Calculated properties

1. cubic Li2PtGa (F-43m): MACE-MPA-0 (machine-learned potential) lowest Γ-point phonon frequency excluding acoustic modes (imaginary reported as negative) 131.7 cm⁻¹
2. orthorhombic CoCuSi2 (Pmn2_1): MACE-MPA-0 (machine-learned potential) average volume per atom 12 Å^3/atom